DFT results

formula; space group; case; theory; remark; result
a-InGaZnO4 (cooling rate 3 K/ps); -; O atom (bonded to 2 In and 2 Zn at 1.86 to 2.22 Å), pristine, quenched model 2; r2SCAN with semicore states; "such values missed their lab check; a learned potential made the glass"; quadrupole coupling C_Q of ¹⁷O -2.38 MHz
nickel monosilicide; Pnma; S interstitial defect (S_i), kick-out configuration with S on the Ni site, in equilibrium with 1 bar S2, provided no compound precipitates; DFT (r2SCAN); not checked against measurements; "log10 of the solubility in S atoms per host atom (100 °C) -45.5; log10 of the solubility in S atoms per host atom (400 °C) -27.5; log10 of the solubility in S atoms per host atom (800 °C) -19.1"
the reaction MoCl5(g) + 5/6 B2H6(g) → Mo(s) + 5/3 BCl3(g) + 5/2 H2(g); -; -; ωB97M(2) with measured sublimation enthalpies; the same calculation in ωB97M-V missed its lab check; reaction enthalpy at 298 K -3.01 eV
wurtzite ZnO; P63mc; Al on Zn's site next to N on O's site, charge 0, Cs symmetry, local vibrational mode: the highest of 9, shared by the defect's Al and N; DFT (r2SCAN); its lab check passed, but had no case like this; "harmonic wavenumber 802 cm-1; harmonic wavenumber (¹⁵N in place of ¹⁴N at the defect's N) 783 cm-1"
gaseous dichloro(methyl)aluminium (AlMeCl2); -; Al atom (bonded to C and 2 Cl), gas phase, single molecule; r2SCAN ΔSCF on r2SCAN+rVV10 geometries; its lab check passed, but lacked some of these elements; "core-level Al 2p3/2 binding-energy shift (relative to Al bonded to 3 Cl in gaseous AlCl3) -1.10 eV; initial-state part of the Al 2p3/2 shift (relative to Al bonded to 3 Cl in gaseous AlCl3) -1.15 eV; final-state (screening) part of the Al 2p3/2 shift (relative to Al bonded to 3 Cl in gaseous AlCl3) 0.05 eV"
the aqueous cleavage of the Si-N bond of Si(OH)3-NH2 (a cluster model of silicon nitride) by water (helped by H3PO4); -; 3 further explicit waters, etchant at 1 mol/L, associative path; PBE0-D3(BJ)/SMD//B3LYP-D4; "this method missed its lab check; ωB97M-V's Si-N barriers are far below those from measured etch rates"; "Gibbs energy barrier at 25 °C (largest rise from the reactants or any minimum reached first, even off the path) 47.0 kJ/mol; log10 of the Eyring rate per bond in s⁻¹ (25 °C, 1 mol/L of etchant) 4.6"
β-trisilicon tetranitride; -; Ge-for-Si substitution (Ge_Si), relaxed off-site Ge, interstitial–vacancy-like configuration, defect charge -2; DFT-PBEsol; its small supercell probably lowers the symmetry; "distance from Ge to N (the nearest N among the neighbors of Ge and of its starting site) 1.97 Å; stretching force constant between Ge and N (the nearest N among the neighbors of Ge and of its starting site) 8.4 eV/Å²; distance from Ge to N (the 2nd to 3rd nearest N among the neighbors of Ge and of its starting site) 2.02 Å; stretching force constant between Ge and N (the 2nd to 3rd nearest N among the neighbors of Ge and of its starting site) 6.3 eV/Å²; distance from Ge to N (the 4th nearest N among the neighbors of Ge and of its starting site) 3.47 Å; stretching force constant between Ge and N (the 4th nearest N among the neighbors of Ge and of its starting site) -0.5 eV/Å²"
reaction Ir(cyclo[C(CHCH3)CHCHCHCH])* → Ir* + cyclo[C(CHCH3)CHCHCHCH]* on Ir(111) precovered with 5.8 O per nm²; -; 1.03 nm² surface supercell; optB88-vdW//rev-vdW-DF2; "the same calculation in rev-vdW-DF2 missed its lab check on clean surfaces' barriers; the path may rise further; only an estimate, as no saddle converged"; "activation barrier from the adsorbed reactant 1.77 eV; reverse activation barrier from the separately adsorbed products 2.00 eV"